Calculated properties

With r2SCAN+SOC, we obtain for neutral Ni on the Zr site (Ni_{Zr}) (site 3 of 3) in Zr5Ni2 (P-1) (28-atom host supercell, Zr-rich regime) (remark: doubtful: it includes the strain energy of another functional's geometry) a formation energy of 1.12 eV.

With LDA, we obtain for a neutral Sb-on-P antisite (site 1 of 2) in Ga6P2AsSb3 (P3m1) (36-atom cell, from the pure elements) (remark: doubtful: it includes the strain energy of another functional's geometry) a formation energy of 0.18 eV.

With r2SCAN+rVV10, we obtain for a neutral P vacancy defect (v_{P}) (site 3 of 7) in In3GaAl3P7 (Cm) (42-atom supercell, elemental reference states) a formation energy of 4.17 eV.

Calculations on neutral S on the Se site (S_{Se}) in GaAlSeS (P3m1) (36-atom supercell, elemental reference states) with rVV10 yield a formation energy of -0.44 eV.

With LDA, we obtain for a neutral Si-on-Sn antisite in Si2GeSn (P-3m1) (32-atom cell, from the pure elements) (remark: doubtful: it includes the strain energy of another functional's geometry) a formation energy of 0.09 eV.

With r²SCAN, we obtain for a neutral Zr vacancy defect (v_{Zr}) (next to 4 Ag and 8 Zr) in HfZr4Ag (P4/mmm) (24-atom supercell, elemental reference states) a formation energy of 2.29 eV.

With PET-OMat-S (machine-learned potential), we obtain for a neutral Cl vacancy defect (v_{Cl}) in TcF2Cl2 (Cmmm) (30-atom supercell, elemental reference states) (remark: doubtful: it includes the strain energy of another functional's geometry) a formation energy of 2.89 eV.

With GGA-PBEsol, we obtain for a neutral In vacancy defect (v_{In}) (site 1 of 4) in In4Al3P4As3 (P1) (28-atom supercell, elemental reference states) a formation energy of 3.61 eV.

Calculations on a neutral Pd vacancy defect (v_{Pd}) (site 1 of 5) in ZrPd14Au (P4/mmm) (32-atom supercell, elemental reference states) with HSE (remark: doubtful: it includes the strain energy of another functional's geometry) yield a formation energy of 1.77 eV.

With LDA, we obtain for a neutral Ag vacancy defect (v_{Ag}) (site 3 of 3) in Ag3Al5 (P4mm) (32-atom host supercell, Al-rich regime) (remark: doubtful: it includes the strain energy of another functional's geometry) a formation energy of 0.87 eV.

With r2SCAN-L, we obtain for a neutral W vacancy defect (v_{W}) (site 1 of 3) in ordered W0.75Mo1.25N (Pmm2) (24-atom supercell, elemental reference states) (remark: doubtful: it includes the strain energy of another functional's geometry) a formation energy of 0.47 eV.

With HSE, we obtain for a neutral Pt vacancy defect (v_{Pt}) (7-fold site) in La3Rh2Pt7 (C2/m) (36-atom supercell, elemental reference states) (remark: doubtful: it includes the strain energy of another functional's geometry) a formation energy of 2.64 eV.